Calculated properties

Crystal & Symmetry & System & Theory & Remark & Result & measured \\
\hline
Ta2NbN3 & P-62m & -1.5% biaxial strain in the (0001) plane, other dimensions held & GGA-PBEsol & - & average DOS within approximately ±0.4 eV of the Fermi level 0.076 states/eV per atom; strain energy per atom 13.52 meV per atom; avg. in-plane stress (+ = tension) -14.12 GPa & - \\
tetragonal Cr₂As & P4/nmm, no. 129 & - & LDA & - & average DOS within approximately ±0.4 eV of the Fermi level 1.016 states/eV per atom; maximum atom-resolved spin moment 0.957 μB & ordered moment 0.4 μB (Cu2Sb type, for Cr, M(I) site) \\
trigonal Mn₂FeO₃ & P-3m1, no. 164 & - & revPBE & - & average DOS within approximately ±0.4 eV of the Fermi level 0.367 states/eV per atom; maximum atom-resolved spin moment 4.330 μB & - \\
MoB4 & Pnnm & on the lattice of CrB4 & rev-vdW-DF2 & - & average DOS within approximately ±0.4 eV of the Fermi level 0.075 states/eV per atom & - \\
Mo3VSe8 & Pmm2 & +4.5% shear strain between [001] and [010] & PBE+D3(BJ) & - & average DOS within approximately ±0.4 eV of the Fermi level 0.283 states/eV per atom; strain energy per atom 2.413 meV per atom; shearing stress (τ) 0.788 GPa & - \\
orthorhombic La₃FeAl₂O₉ & Cmmm, no. 65 & - & GGA-PBEsol & - & average DOS within approximately ±0.4 eV of the Fermi level 0.213 states/eV per atom; DOS spin polarization near EF -77.79 % & - \\
hexagonal TaVC₂ & P-6, no. 174 & - & GGA-PBEsol & - & average DOS within approximately ±0.4 eV of the Fermi level 0.490 states/eV per atom & - \\
trigonal Hf₃Nb₃Al₂C₄ & P3m1, no. 156 & 8 GPa & GGA-PBEsol & - & average DOS within approximately ±0.4 eV of the Fermi level 0.311 states/eV per atom & - \\
trigonal TiTa₂V₅C₄ & P3m1, no. 156 & -1.5% (0001) biaxial strain & GGA-PBEsol & - & average DOS within approximately ±0.4 eV of the Fermi level 0.611 states/eV per atom; strain energy per atom 8.730 meV per atom; avg. in-plane stress (+ = tension) -8.255 GPa & - \\
orthorhombic AlB₅P₆ & Amm2, no. 38 & - & PBE+D3(BJ) & - & average DOS within approximately ±0.4 eV of the Fermi level 0.063 states/eV per atom & - \\
rhombohedral Nb₂S₂TeSe & R3m, no. 160 & +1.5% (0001) biaxial strain & rev-vdW-DF2 & - & average DOS within approximately ±0.4 eV of the Fermi level 0.741 states/eV per atom & - \\
trigonal NbMo₃S₇Se & P3m1, no. 156 & +0.5% (0001) biaxial strain & PBE+D3(BJ) & doubtful & average DOS within approximately ±0.4 eV of the Fermi level 0.190 states/eV per atom & - \\